Calculated properties

When AuNiY2Mg [Cmmm] is calculated with PET-OMat-S (machine-learned potential), the formation enthalpy is -0.59 eV atom⁻¹. We ran PBE+U on LiMg6FeO8 [P4/mmm] and found that its formation enthalpy is -2.77 eV atom⁻¹. We ran DFT-PBEsol on NbTaC2 [P-6m2] and found that its formation enthalpy is -0.44 eV atom⁻¹. We ran WC on Li2Br3 [R-3c] and found that its formation enthalpy is -1.31 eV atom⁻¹. We ran MACE-MPA-0 (machine-learned potential) on Mg2HgZnO4 [Imm2] and found that its formation enthalpy is -1.75 eV atom⁻¹. We ran DFT (LDA) on ZnHgTe2 [P3m1] and found that its formation enthalpy is -0.23 eV atom⁻¹. When Al2AsSb [R3m] is calculated with DFT-PBEsol (remark: doubtful: it includes the strain energy of another functional's geometry), the formation enthalpy is -0.24 eV atom⁻¹. We ran DFT-PBE on MnRuS4 [Cmmm] (remark: not the ground state) and found that its formation enthalpy is -0.30 eV atom⁻¹. When a free-standing 2D crystal of TeMoO6 is calculated with DFT-PBEsol, the formation enthalpy is -1.27 eV atom⁻¹. When TiSnS2Se2 [P3m1] is calculated with PBE+D3(BJ), the formation enthalpy is -0.81 eV atom⁻¹. We ran DFT (LDA) on SnZrSe4 [P2/m] and found that its formation enthalpy is -0.79 eV atom⁻¹. We ran RPBE on RuHf2N3 [I4/mmm] (remark: doubtful: it includes the strain energy of another functional's geometry) and found that its formation enthalpy is -0.89 eV atom⁻¹.